Calculations on TaRu<sub>11</sub> intermetallic in #155 with GFN1-xTB (tight binding) yield a compression modulus of 229 GPa.